Crystal & Symmetry & System & Functional & Result & expt. \\
\hline
L12-ordered CoPt3 & - & +0.75% uniaxial deformation along [110] & r²SCAN & average DOS within approximately ±0.2 eV of the Fermi level 0.772 states/eV per atom; Fermi velocity averaged over the Fermi surface 4.229 10⁵ m/s; spin polarization around the Fermi energy -12.30 %; largest atomic spin magnetic moment 2.275 μ_B; energy difference ΔE with respect to the unstrained lattice -66.05 meV atom⁻¹; uniaxial stress (tension positive) 0.890 GPa & unstrained CoPt3 (L1_2 ordered, Pm-3m): ordered moment 1.64 μB (for Co, bulk, chemically ordered, polarized neutron scattering) \\
Mo2FeB2 & P4/mbm & +2.4% biaxial strain in the (110) plane, other dimensions held & mBEEF & average DOS within approximately ±0.2 eV of the Fermi level 0.473 states/eV per atom; spin polarization around the Fermi energy 12.09 %; largest atomic spin magnetic moment 2.192 μ_B & - \\
AlCuPt & Imma, #74 & with the lattice vectors of RuCuAl & LDA & average DOS within approximately ±0.2 eV of the Fermi level 0.378 states/eV per atom & - \\
V3WCN2 & Imm2 & +2.4% biaxial strain in the (010) plane, other dimensions held & r²SCAN & average DOS within approximately ±0.2 eV of the Fermi level 0.614 states/eV per atom; average in-plane normal stress (+ tensile, − compressive) 16.44 GPa & - \\
titanium monosilicide (TiSi) & Cmmm, #65 & +1.5% uniaxial deformation along [001] & PBEsol & average DOS within approximately ±0.2 eV of the Fermi level 0.533 states/eV per atom; Fermi velocity averaged over the Fermi surface 4.359 10⁵ m/s; energy difference ΔE with respect to the unstrained lattice 1.666 meV atom⁻¹; uniaxial stress (tension positive) 2.636 GPa & - \\
N2PbTi4Zn & P-6m2, #187 & +1.6% biaxial strain parallel to (0001) & r²SCAN & average DOS within approximately ±0.2 eV of the Fermi level 0.576 states/eV per atom; energy difference ΔE with respect to the unstrained lattice 5.277 meV atom⁻¹; average in-plane normal stress (+ tensile, − compressive) 3.965 GPa & - \\
TaNi4Al5 & P4/mmm & +1.5% biaxial strain in the (001) plane & BLYP & average DOS within approximately ±0.2 eV of the Fermi level 0.399 states/eV per atom & - \\
Cu3MoTi3 & R3m, #160 & at a pressure of 4.5 GPa & PBEsol & average DOS within approximately ±0.2 eV of the Fermi level 0.977 states/eV per atom & - \\
CuFO2 & C2221, #20 & -3% biaxial strain in (001), no Poisson relaxation & rev-vdW-DF2 & average DOS within approximately ±0.2 eV of the Fermi level 0.177 states/eV per atom; energy difference ΔE with respect to the unstrained lattice 12.95 meV atom⁻¹; average in-plane normal stress (+ tensile, − compressive) -6.030 GPa & - \\
1T-vanadium(IV) sulfide & - & at a pressure of 3 GPa & rev-vdW-DF2 & average DOS within approximately ±0.2 eV of the Fermi level 0.694 states/eV per atom; Fermi velocity averaged over the Fermi surface 3.375 10⁵ m/s & - \\
Hf3Ge2 & P4/mbm & - & rev-vdW-DF2 & average DOS within approximately ±0.2 eV of the Fermi level 0.718 states/eV per atom & - \\
Nb2W5 & R-3m, #166 & +2% biaxial strain parallel to (11-20) & mBEEF & average DOS within approximately ±0.2 eV of the Fermi level 0.416 states/eV per atom & - \\
AuCuIn2Bi4 & P3m1 & +1% biaxial strain in the (0001) plane, other dimensions held & PBEsol & average DOS within approximately ±0.2 eV of the Fermi level 0.504 states/eV per atom; energy difference ΔE with respect to the unstrained lattice 1.794 meV atom⁻¹; average in-plane normal stress (+ tensile, − compressive) 1.206 GPa & - \\
Mn2FeCoC4 & I-4 & -3.6% uniaxial strain along [001], other dimensions held & HSE06 & average DOS within approximately ±0.2 eV of the Fermi level 0.256 states/eV per atom; spin polarization around the Fermi energy 12.68 %; largest atomic spin magnetic moment 2.659 μ_B & - \\
Cu7In & Fm-3m, #225 & - & PBEsol & average DOS within approximately ±0.2 eV of the Fermi level 0.250 states/eV per atom & - \\
C3Si2Sn3 & Fmm2, #42 & with the lattice vectors of Ge3Si2C3 & vdW-DF2 & average DOS within approximately ±0.2 eV of the Fermi level 0.079 states/eV per atom & - \\